According to HSE06+D3(BJ), Pt2Se6Sn (C2/m, #12) (+1% [010] uniaxial strain) has a computed band gap of 0.93 eV.
At the DFT-PBEsol level, Ni3Cu2Zn3 (Immm) (-3% biaxial strain in the (001) plane) shows a computed band gap of 0.00 eV.
At the r2SCAN0 level, Bi2O4Sr (C2/m, #12) shows a computed band gap of 4.70 eV.
According to DFT (r2SCAN), La2PdCuO6 (R-3) (+2% biaxial strain in the (0001) plane) has a computed band gap of 0.00 eV.
According to HSEsol, a sheet of InSiTe3 (under an in-plane biaxial strain of -1.5%) has a computed band gap of 1.41 eV.
According to DFT (LDA), Br6Cs2KMo (Fm-3m, #225) has a computed band gap of 1.11 eV.
According to OFR2, GeIn4Sc5 (P4/mmm, #123) has a computed band gap of 0.00 eV.
According to PBEsol+D3, Sr2LuBiO6 (C2/m) (+1.6% biaxial strain in the (010) plane) has a computed band gap of 1.78 eV.
According to GW (G₀W₀@r2SCAN), Na6Si2O7 (hexasodium disilicate) (P2/c, #13) (in the unit cell of Ag6Si2O7) has a computed band gap of 5.94 eV.
According to evGW0@r2SCAN, Cs2GeSe4SnSr (Cm, #8) has a computed band gap of 1.78 eV.
According to HSE03, Se5Sn6Te (P-3m1, #164) has a computed band gap of 0.00 eV.
At the DD-PBE0 level, Ba2C3 (Pnnm, #58) shows a computed band gap of 1.45 eV.